Calculated properties

Co/Si-terminated CoSi2(110) with adsorbed SiI4; r²SCAN+rVV10//rev-vdW-DF2 (remark: the same calculation in rev-vdW-DF2 missed its lab check); ΔE_ads (negative for stable adsorption): -1.31 eV; formation energy taking HI(g), SiH4(g) and H2(g) as reference states: -4.07 eV
uncoated rutile-phase TiO2(110), ordered monolayer of the phosphonic acid C2H7O3P (R-PO(OH)2 → RPO3H* + H*, R = ethyl, H* on a surface anion), packing density 3.49 molecules/nm², 2 per supercell; optB88-vdW on rev-vdW-DF2 geometries (remark: this kind of calculation missed its lab check; sensitive to the slab's thickness; such changes were mostly too negative; protons moved, so the layer isn't quite the equation's product); coating-induced work function change Δφ from the vacuum level shift under flat-band conditions: -1.63 eV
C2SiTi3 (P63/mmc), vacancy-assisted Mo migration, replacing silicon, with a silicon-site vacancy as its partner; r²SCAN; molybdenum Bader net charge in the minimum-energy state: -0.61 e; magnetic moment of Mo in the lowest-energy state: 0.03 μ_B; defect-induced volume change upon relaxation, lowest-energy state: 4.2 Å^3; minimum Mo-Ti distance in the ground state: 2.63 angstrom; minimum Mo-Si distance in the ground state: 2.70 angstrom
NaCl-type Zn0.67Mg0.33O with Zr on 4.17% of cation sites, compensated by 4.17% cation-site vacancies, zero pressure, one Zn28Mg16Zr2O48 SQS; r²SCAN (remark: not checked against measurements); unit-cell parameter a: 4.267 angstrom
gaseous Cd(OH), name: hydroxocadmium; binary-encounter-Bethe (BEB) theory on Hartree-Fock orbitals with an ωB97M-V threshold (remark: this method missed its lab check); maximum total ionisation cross section by electron impact: 6.23 Å²
bare RuAl(110), N atom (bonded to 2 C and Hf, and to Ru of the surface; one of 2 alike) of intact adsorbed HfCp(NMe2)3, coverage 1.00 per nm²; PBEsol ΔSCF on r²SCAN+rVV10 geometries (remark: not checked against measurements; partly dissociated, with a bond stretched by over 18%; at best metastable, as a reacted form is lower); core-level N 1s binding-energy shift (relative to N bonded to 2 C and Hf in gaseous HfCp(NMe2)3, a mean over 3 such atoms, after adding the adsorbate-free surface's work function): 0.46 eV
β-N4Si3, substitutional Bi impurity at the Si site, 1E20 defects/cm3 of charge -1, Bi shifted off its lattice site (interstitial-like, adjacent vacancy), phonon scattering by carriers not included; r²SCAN + T-matrix and Boltzmann transport (remark: this method missed its lab check on dopants that give free carriers; the defect's scattering is probably a little low; this method makes the pure crystal's conductivity far too high); in-plane (⊥ c) lattice thermal conductivity at room temperature: 39.5 W/(m·K); κph(300 K) along c: 73.1 W/(m·K)
amorphous indium gallium zinc oxide with an atomic ratio of In:Ga:Zn = 2:1:3, Ga atom (bonded to 4 O; 3.14 Å from the defect) at an O vacancy holding one H (charge -1; as H on metal; the missing O was bonded to 2 In and 1 Ga; nearest metals Ga at 2.0 Å, In at 2.4 Å, In at 2.4 Å, Zn at 3.1 Å and Ga at 3.1 Å); r²SCAN (remark: not checked against measurements; a learned potential made the glass; it may ionize in a larger cell; metals trap two of the electrons, and in HSE06 such forms are almost never as stable as charge +1; includes a lasting rearrangement of the glass; without the cell's charged background, about 0.2 eV higher per unit of positive charge; with the core hole its sign may differ); initial-state contribution to the Ga 1s binding energy shift from the average over Ga atoms in the defect-free film: 0.11 eV; initial-state ΔBE(Ga 1s) vs. the same atom without the defect: -0.01 eV
polar orthorhombic (Pca21) Hf0.5Zr0.5O2 with Se on 1.56% of the anion sites, stress-free, one quasi-random Hf16Zr16O63Se cell, single domain, axis 1 the long one and 3 along the polarization as counted from fluorite; HSE06 (remark: not checked against measurements); second-order elastic constant C44: 88 GPa; second-order elastic constant C55: 84 GPa; second-order elastic constant C66: 116 GPa
F-passivated 2×1 Si(100) surface with each dimer atom capped by a single F, one impact of a neutral 50 eV Ar atom, incident at 75° from the normal, on a line that passes 1.24 Å from F 1.5 Å above the top and 0.74 Å from F 1.5 Å above the top, slab at 0 K; r²SCAN molecular dynamics (remark: not checked against measurements; one trajectory, not a mean); kinetic energy of the reflected argon atom: 42.52 eV; E_f/Ei of the scattered Ar: 85.0 %; outgoing angle of the reflected argon atom with respect to the surface normal: 78 deg; Ar scattering angle on reflection (0 = undeflected): 27 deg
MoP (P-6m2), B at an interstitial site, B2H6/H2 atmosphere at 1 bar per gas, in the absence of compound formation; r²SCAN+rVV10 on rescaled r²SCAN geometries (remark: not checked against measurements); log10 of the equilibrium concentration of dissolved B in atoms per host atom at 100 °C: -25.7; log10 of the equilibrium concentration of dissolved B in atoms per host atom at 400 °C: -12.0; log10 of the equilibrium concentration of dissolved B in atoms per host atom at 800 °C: -5.5
a Si vacancy near the interface of HfO2 on Si(001), 1.7 Å into the Si from interface 1, the upper (001) face of Si against HfO2, at a site bonded to 4 Si; HSE06 (remark: one site in one model; the defect moves or rebonds away from this site; includes a wider rearrangement of the stack; not converged with the cell's size; this method missed its lab check); thermodynamic charge-state transition energy (+1/0) from the top of the silicon valence band: 0.14 eV; CTL (+1/0) depth below the Si CBM: 0.99 eV; (+1/0) charge transition level above the a-HfO2 VBM: 2.33 eV; conduction band minimum of amorphous HfO2 minus the (+1/0) charge transition level: 3.23 eV